Computed values

CaGaGeH [P3m1] / LDA (remark: doubtful: the gap is so narrow that the bands may be inverted) / me* 0.23 m_0
c-ZrO₂ / rigid-ion Morse (force field) / compression modulus 303 GPa; vs observed: ZrO2 (cubic, Fm-3m): bulk modulus = 239 GPa (film, nanostructure, nanocrystalline, 5-10 nm grains, stabilizer-free, derived from indentation, nanoindentation)